DFT results

rhombohedral TiBiRu₂O₆ (titanium bismuth ruthenium oxide) in R3 by WC => magnetic moment 0.00 μB per atom
MnB2 in P6/mmm, (11-20) surface, 4.5 Å film by PBE (remark: not the ground state) => magnetic moment 0.67 μB per atom
hexagonal Mn₆YSi₄Ge₂ in P6/mmm by r²SCAN => magnetic moment 0.96 μB per atom
FeCo2, (0001) film, about 12 Å thick ({111} on the underlying cubic axes), with Pt for the outermost Co by LDA (remark: doubtful) => magnetic moment 1.44 μB per atom